Si (elemental silicon) in Fd-3m, no. 227, (110)[1-10] shear loading, all other σij = 0 | HSE06 on r2SCAN geometries (remark: on a coarse k-mesh that may miss the band edges) | bandgap at the r2SCAN peak stress 0.00 eV
Ge (germanium) in Fd-3m, no. 227, (111)[11-2] shear superimposed on a constant hydrostatic tensile stress of 2 GPa, other stress components relaxed, stress and strain relative to the hydrostatic state | r2SCAN (remark: on a k-mesh that may miss the band edges) | calculated band-gap energy under 0% shear deformation 0.00 eV | calculated band-gap energy under 1.4% shear deformation 0.00 eV | calculated band-gap energy under 3.5% shear deformation 0.14 eV | calculated band-gap energy under 7% shear deformation 0.00 eV | calculated band-gap energy under 10.5% shear deformation 0.00 eV | calculated band-gap energy under 14% shear deformation 0.00 eV
AlN in P63mc, wurtzite structure, in shear on (11-22) along [-1-123], other stresses relaxed | HSE06 on r2SCAN geometries (remark: on a coarse k-mesh that may miss the band edges) | bandgap at the r2SCAN peak stress 4.54 eV
GaAs (gallium(III) arsenide) in F-43m, no. 216, ordered alloy with Al on 1 of 4 Ga sites, charge-neutral Ga3AlAs4 cell with P-43m symmetry, sheared on the (111) plane in the [11-2] direction, remaining stresses relaxed to zero | HSE06 on r2SCAN geometries (remark: on a coarse k-mesh that may miss the band edges) | HOMO–LUMO gap at the maximum r2SCAN stress (zero if the dopant introduces carriers) 0.00 eV